With r2SCAN with HSE06 band edges, we obtain for holmium at the yttrium position in orthorhombic Y2TiO5 in Pnma (Wyckoff position 4c at (0.12, 0.25, 0.22)) a N_unpaired (excluding 4f, q = +3) of 1, a N_unpaired (excluding 4f, q = +2) of 0.00, a N_unpaired (excluding 4f, q = +1) of 1 and a N_unpaired (excluding 4f, q = 0) of 0.00.
With r2SCAN meta-GGA, we obtain for Nb2Co21B6(100) surface in Fm-3m (top layer half a plane of Nb, then B) a surface energy of 3.04 J/m².
With r2SCAN+rVV10, we obtain for ordered Mg0.4Hg0.2Zn0.4Se(100) surface in I-4m2 (top layer Mg2HgZn2Se5, then Mg2HgZn2Se5) an isotropic surface stress f (tensile positive) of 0.3 N/m.
Calculations on the (100) face of terbium antimonide (TbSb) in Fm-3m (top layer TbSb, then TbSb) with r2SCAN+rVV10 yield a vertical relaxation of surface terbium (negative towards the centre of the slab) of -0.11 angstrom and a vertical relaxation of surface antimony (negative towards the centre of the slab) of 0.10 angstrom.
Calculations on chlorine at the sulfur position in tetragonal silicon disulfide in I-42d with r2SCAN with HSE06 band edges yield a (+1/0) level relative to the valence band maximum of 2.65 eV, a (+1/0) level's depth below the conduction band minimum of 1.56 eV, a (0/-1) level relative to the valence band maximum of 3.10 eV and a (0/-1) level's depth below the conduction band minimum of 1.10 eV.
With HSE06 hybrid DFT, we obtain for a random alloy of Sn0.738Ge0.262O2 in P42/mnm a calculated band gap including spin-orbit coupling of 2.88 eV and a calculated band gap bowing parameter of 1.06 eV.
Calculations on the (101) surface of Li2Sr3 in P42/mnm (ending in Li over Sr) with r2SCAN meta-GGA yield an isotropic surface stress f (tensile positive) of 0.0 N/m.
With HSE06 hybrid DFT, we obtain for the (001) face of C2S (Ca2SiO4) in P21/c (top layer O, then 2 Ca, from the bulk band edges) an electron affinity (EA) of 0.42 eV.